Crystal	Symmetry	Case	measured	Method	Remark	Result
MnSb	P63/mmc	(10-10) surface, 3.4 Å film	-	vdW-DF2	-	electron work function 4.6 eV
monoclinic Mg2ZnHgSeTe3	Pm	-	-	DFT-PBEsol	-	E_form -0.6 eV atom⁻¹
(110)-oriented tetragonal RhCoAl2 surface	P4/mmm	8.3 Å thick layer	-	DFT-PBE	-	γ_surf 2.0 J/m2
HfTiVN3	Imm2	(010) surface, 8.7 Å film	-	DFT-r2SCAN	-	density of states within about 0.2 eV of the Fermi energy 0.367 states/eV per atom; spin polarisation of the electronic states near the Fermi level -20.20 %
CrGeTe2	P-3m1	(10-10) surface, 14.4 Å film	-	DFT (LDA)	-	density of states within about 0.2 eV of the Fermi energy 0.332 states/eV per atom; spin polarisation of the electronic states near the Fermi level 87.98 %; largest local spin magnetic moment μ_spin 4.111 μ_B
(101)-oriented TlSe-type TlInTe2 surface	-	5.4 Å thick layer	bulk TlInTe2 (I4/mcm): band gap 0.86 eV (indirect)	DFT-PBE	-	theoretical electronic band gap 1.0 eV
cubic LaY3Al4O12	Im-3m	-	-	DFT-PBE	-	harmonic mean of the directional hole effective masses 0.783 m_0
(101)-oriented tetragonal SrNi2As2 surface	I4/mmm	3.9 Å thick layer	-	DFT-PBE	-	γ_surf 0.7 J/m2
(110)-oriented CsCl-type LaZn surface	-	8.0 Å thick layer	-	DFT-r2SCAN	-	density of states within about 0.2 eV of the Fermi energy 0.752 states/eV per atom
Pb2F2ClBr	P4mm	O substituting for Cl, 1 in 4	-	RPBE	-	net magnetic moment of the simulation cell (spin only) 1 μ_B; largest local spin magnetic moment μ_spin 0.342 μ_B
(101)-oriented gamma-SnF2 surface	P41212	8.6 Å thick layer	-	DFT-PBEsol	-	theoretical electronic band gap 3.4 eV
monoclinic HfZrS4	P21/m	antimony-on-zirconium substitution, 1-in-4 replacement	-	DFT-PBEsol	-	length of lattice vector a 6.524 Å; b-axis lattice constant 3.766 Å; c-axis lattice parameter 10.11 Å; average distance from the dopant site to its 7 nearest neighbors 2.671 Å; change in cell volume per atom 1.247 %
C15 YAl2	-	neutral yttrium-site vacancy, 24-atom supercell, Al-rich conditions	-	DFT-r2SCAN	-	formation enthalpy 0.4 eV
L12 AlFe3	Pm-3m	(111) surface, 10.4 Å film	-	DFT-PBE	-	net spin moment 1.7 μB per atom
tetragonal SnSiO4	P-421m	-	-	PBE+D3	-	theoretical max. energy gap near E_F 2.078 eV; theoretical occupied-unoccupied gap 2.078 eV
(11-20)-oriented rhombohedral FePd surface	R-3m	6.8 Å thick layer	-	DFT-PBE	-	density of states within about 0.2 eV of the Fermi energy 1.001 states/eV per atom; spin polarisation of the electronic states near the Fermi level -59.99 %; largest local spin magnetic moment μ_spin 3.071 μ_B
triclinic HfTiN2	P1	-	-	DFT-PBE	-	density of states within about 0.4 eV of the Fermi energy 0.380 states/eV per atom
trigonal SnGe3	P3m1	-	-	GFN1-xTB (tight binding)	-	atomic volume 26 Å3/atom
GeC	-	two-dimensional structure	-	DFT-PBE	-	CBM depth below vacuum 2.8 eV
MgZn4O5	R3m	neutral Zn vacancy (site 4 of 4), 30-atom cell, from the pure elements	-	DFT-PBEsol	-	formation enthalpy 5.5 eV
rhombohedral TaGe2Sb	R3m	-	-	DFT-PBE	doubtful: it includes the strain energy of another functional's geometry	E_form 0.3 eV atom⁻¹
(11-20)-oriented rhombohedral In2Ga3As5 surface	R3m	8.4 Å thick layer	-	DFT-PBE	-	γ_surf 0.5 J/m2
(10-11)-oriented trigonal Li2ZrN2 surface	P-3m1	10.0 Å thick layer	-	HSE06@PBE	-	theoretical electronic band gap 2.4 eV
triclinic Mg2CdHgTe4	P1	neutral mercury-site vacancy, 32-atom simulation cell	-	DFT-PBEsol	-	mean outward NN displacement Δr around the defect -0.295 Å; maximum change in position of a host atom 0.328 Å